Calculated properties

| Formula | Space group | Case | Functional | Calculated smallest direct gap [eV] |
|---|---|---|---|---|
| ZnLi2SiS4 | Pmn21 | - | B3LYP | 4.460 |
| CsRbGeCl4 | I4mm | +2% uniaxial strain along [110], other dimensions held | TASK | 2.306 |
| In3AsS3 | Cm, monoclinic | - | AM05 | 0.367 |
| ordered Ga0.5Al0.5N | P3m1, trigonal | -2.4% (10-10) biaxial strain | LC-ωPBE | 9.874 |